At the r2SCAN+rVV10 level, InLaMgTe3 (#63) shows a mean Bader basin volume (La) of 23.6 Å³, a mean Bader basin volume (Mg) of 7.2 Å³, a mean Bader basin volume (In) of 31.7 Å³ and a mean Bader basin volume (Te) of 48.8 Å³.